Computed values

Formula; Space group; System; expt.; Theory; Result
Zr3TlN; Cmcm; -; -; Eliashberg theory (on r2SCAN's linear response, with PBEsol's spin-orbit correction); "λ⟨ω²⟩ (r2SCAN, with any SOC correction) 230 meV²; Allen-Dynes logarithmic average frequency ωln (r2SCAN, any SOC correction included) 17.1 meV"
delafossite CuGaO2; R-3m; -; density 6.034 g/cm³ (X-ray); DFT-r2SCAN; "ρ_calc 6.30 g/cm^3; energy relative to competing phases -12 meV/atom; atomisation energy per atom 4.61 eV atom⁻¹"
orthorhombic GeAs4O12; Pbcn; -; -; HSE06, on the structure from r2SCAN; optical dielectric constant ε∞ calculated with HSE06 3.10
perovskite calcium titanate (001); Pnma; -; -; DFT-r2SCAN; surface formation energy 1.13 J/m²
rhombohedral Hf3O; R-3c; -; -; Ziman's formula (on r2SCAN's electron-phonon coupling, with PBEsol's spin-orbit correction); relative increase in electron-phonon resistivity with temperature at 300 K in r²SCAN (spin-orbit correction included, if any) 0.366 % per K
pyrite-type SnN2; -; -; -; DFT-HSE06; "p-type Fermi surface complexity factor calculated with the HSE06 hybrid functional 4.2; HSE06 hole effective mass along the lightest direction 0.59 m₀; maximum effective mass of holes over all directions with the HSE06 hybrid functional 0.59 m₀; minimum same-k energy spacing between the topmost valence band and the next near the valence band maximum in HSE06 0.00 eV; assured valence-band Fermi surface complexity factor Nv*K* from HSE06 4.2; assured HSE06 hole DOS effective mass 1.54 m₀"
Pd16S7; I-43m; -; -; phonons alone in r2SCAN, at 300 K; "conduction-electron mean free path at 300 K calculated with r2SCAN plus any correction for spin-orbit interaction 1.9 nm; resistivity due to electron-phonon scattering at 300 K 187.29 micro-ohm cm"
monoclinic TaLi5O5; C2/m; -; -; DFT-HSE06; theoretical Eg (direct) 5.52 eV
Ca3SnSe4; R-3m; -; -; DFT-r2SCAN; net magnetization 0.00 Bohr magnetons per atom
Mg5O2(AsO4)2; P-1; no spin; -; r2SCAN+U; E_form -2.41 eV atom⁻¹
rhombohedral ordered Zr0.75Ti0.25N; R-3m; -; -; DFT-r2SCAN; "ρ_calc 6.86 g/cm^3; energy relative to competing phases 48 meV/atom; atomisation energy per atom 7.02 eV atom⁻¹; N(EF) 0.34 per eV per atom"
orthorhombic Zn4Pd3; Immm; -; -; DFT-r2SCAN; "λ⟨ω²⟩ 56.1 meV²; Allen-Dynes logarithmic average frequency ωln (r2SCAN, any SOC correction included) 11.9 meV"